{"compound": "MgIn2Te4", "space_group": "I-4", "method": "r2SCAN meta-GGA", "energy of formation [eV/atom]": -0.64}
{"compound": "ZrTe₄", "space_group": "P4/mcc", "method": "r2SCAN meta-GGA", "energy of formation [eV/atom]": -0.66}
{"compound": "V₇Ge", "space_group": "Pm-3", "method": "r2SCAN meta-GGA", "shear modulus [GPa]": 92, "Young's modulus [GPa]": 239}
{"compound": "Cr3N2", "space_group": "R-3c", "system": "(11-26) surface", "method": "r2SCAN meta-GGA", "surface energy [J/m2]": 1.64}
{"compound": "Al15VW8O48", "space_group": "P312", "method": "HSE06 hybrid DFT", "remark": "the magnetic order is undecided", "net moment [μB/atom]": 0.03}
{"compound": "SnSbTe3", "space_group": "P21/m", "method": "r2SCAN+rVV10", "energy of formation [eV/atom]": -0.18}
{"compound": "W₅Mo₄", "space_group": "I4/mmm", "method": "r2SCAN meta-GGA", "calculated band gap [eV]": 0.00}
{"compound": "Ga₂GeO₅", "space_group": "Pnnm", "system": "(110) face", "method": "r2SCAN+rVV10", "semilocal electron affinity [eV]": 6.07, "semilocal ionisation energy [eV]": 9.34}
{"compound": "Y₄Zn₃In", "space_group": "R-3m", "method": "r2SCAN meta-GGA", "density [g/cm³]": 5.84, "energy above competing phases [meV/atom]": 17, "cohesive energy [eV/atom]": 3.36, "states at Fermi level [per eV per atom]": 0.87}
{"compound": "Lu₂IrIn", "space_group": "P4/mmm", "system": "(102) face", "method": "r2SCAN meta-GGA", "surface energy [J/m2]": 1.11}
{"compound": "Cd₂SiAs₄", "space_group": "Pnma", "system": "(001) face", "method": "r2SCAN meta-GGA", "surface energy [J/m2]": 0.35}
{"compound": "C40 tantalum disilicide", "system": "(11-21) face", "method": "r2SCAN meta-GGA", "surface energy [J/m2]": 2.10}
{"compound": "Mn₃Zn₅", "space_group": "Cmmm", "method": "r2SCAN meta-GGA", "density [g/cm³]": 7.25, "energy above competing phases [meV/atom]": 22, "cohesive energy [eV/atom]": 2.22, "states at Fermi level [per eV per atom]": 0.40}
{"compound": "Cs5P2I", "space_group": "I4/mcm", "method": "G₀W₀@r2SCAN (with r2SCAN's spin-orbit coupling added)", "calculated least direct gap by G0W0 with spin-orbit coupling [eV]": 1.32, "calculated excess of the least direct gap over the band gap by G0W0 with spin-orbit coupling [eV]": 0.27}
{"compound": "NiGeTeO₆", "space_group": "P4₂nm", "method": "r2SCAN+U", "largest atomic moment [μB]": 1.70, "magnetisation [T]": 0.00, "lead of parallel spins over the best other order [meV per magnetic atom]": -7}
{"compound": "BaMgSiO4", "space_group": "P63", "method": "r2SCAN meta-GGA", "calculated least direct gap [eV]": 4.84}
{"compound": "CaPd3As2", "space_group": "C2/m", "system": "(201) surface", "method": "r2SCAN meta-GGA", "work function [eV]": 3.18}
{"compound": "Hf₅NiSb₃", "space_group": "P6₃/mcm", "method": "r2SCAN+rVV10", "elongation of the equilibrium shape": 1.17, "flatness of the equilibrium shape": 1, "share of the equilibrium shape on its main form of face [%]": 55, "mean surface energy of the equilibrium shape [J/m²]": 1.53, "formation energy of a 5 nm particle [eV per atom]": -0.368, "sphericity of the equilibrium shape": 0.93}
{"compound": "CuIn₃Sb₂Te₂", "space_group": "Cm", "method": "r2SCAN+rVV10", "net moment [μB/atom]": 0.00}
{"compound": "CuAl₂AsSe₂", "space_group": "I-4m2", "method": "r2SCAN+rVV10", "shear modulus [GPa]": 34, "Young's modulus [GPa]": 89}
{"compound": "BaMn2Ge2", "space_group": "I4/mmm", "method": "r2SCAN meta-GGA", "energy of formation [eV/atom]": -0.50}
{"compound": "Sr3Al2As4", "space_group": "C2/c", "system": "(201) surface", "method": "r2SCAN meta-GGA", "surface energy [J/m2]": 0.65}
{"compound": "In3GaN4", "space_group": "P63mc", "method": "HSE06 hybrid DFT", "calculated least direct gap [eV]": 1.10, "calculated band gap with spin-orbit coupling [eV]": 1.10}
{"compound": "Ba₄SrSn₅O₁₅", "space_group": "P4/mmm", "system": "neutral V_O", "method": "r2SCAN meta-GGA", "change of the net moment by a vacancy [μB]": 0.00}